formula & case & theory & remark & core-level Mo 3d5/2 binding energy (from the Fermi level, calibrated to one measured line) [eV] & core-level Mo 3d5/2 binding-energy shift (relative to the substrate's own line) [eV] \\
\hline
Mo(110)-(2×1) with 0.5 ML of O in threefold hollow sites & surface Mo atom (bonded to O and 10 Mo, and to 2 F of the adsorbate; 1.1 Å below the adsorbate-free surface's top heavy atom) beside intact adsorbed MoF6, at a coverage of 0.89/nm² & PBEsol ΔSCF on r2SCAN+rVV10 geometries & its lab check passed, but had no case like this; partly dissociated, with a bond stretched by over 18%; at best metastable, as a reacted form is lower; a bond of the surface opens & 228.35 & 0.45 \\